Simulation summary

Task: estimate the HSE06 result for Ge on La's site next to Si on La's site in hexagonal La2O3 (space group P-3m1) (remark: some electrons of Ge_La–Si_La(-4) may be the host's own; Ge_La–Si_La(-4) may not be converged; the host may rearrange around Ge_La–Si_La(-4)).
Answer: μ$_{spin}$(q = -4) 0 Bohr magnetons